Calculated properties

RPBE//r²SCAN+rVV10 gives the reaction Mg* + BBr3(g) → [1 B in Mg's place, with 1 Br adsorbed]* + MgBr2(g) at a top Mg atom (originally bonded to 5 O) on bare MgO(100) (1.41 nm² cell) (remark: not checked against measurements) a conversion reaction energy of 0.18 eV.